DFT results

zirconium nickel phosphide ZrNi2P2 in I4/mmm, -0.5% equibiaxial strain in (100) / CHGNet 0.3.0 (machine-learned potential) / volume 13.1 Å³/atom
Rb2CN2 in C2/m / LDA / calculated smallest direct gap 2.656 eV